Computed values

Within HSE06, orthorhombic TiSn3O8 (space group Immm) is found to have a calculated band gap E_g of 3.57 eV. trigonal calcium selenogallate (space group P-3m1) was studied in HSE06, where its calculated band gap E_g equals 0.82 eV. Na2AgSb (space group Cmcm) was studied in HSE06, where its calculated band gap E_g equals 1.08 eV. Hg2O(NO3) (space group P21/c) was studied in r²SCAN+D4, where its calculated band gap E_g equals 1.88 eV. Within HSE06, Ca2SeS (space group P-4m2) is found to have a calculated band gap E_g of 4.01 eV. Tl2CdSnS4 (space group I-42m) was studied in HSE06, where its calculated band gap E_g equals 1.45 eV. Within HSEsol, monoclinic PbMg15Te8S8 (space group C2) is found to have a calculated band gap E_g of 2.47 eV. Within r2SCAN, Y3Co4B4N3 (space group I4/mmm) is found to have a calculated band gap E_g of 0.00 eV. Within r²SCANh, orthorhombic NaCu3O2 (space group Ibam) is found to have a calculated band gap E_g of 1.99 eV. Within DD-RSH-CAM with spin-orbit coupling, ilmenite CdSnO3 (space group R-3) is found to have a calculated band gap E_g of 3.91 eV. When it is measured, the band gap is 3.07 eV (ilmenite). hexagonal Ba3Se2O9 (space group P63/mmc) was studied in HSE06, where its calculated band gap E_g equals 4.10 eV. Within DD-RSH-CAM with spin-orbit coupling, tetragonal silver zinc tin sulfide (space group I-4) is found to have a calculated band gap E_g of 2.12 eV.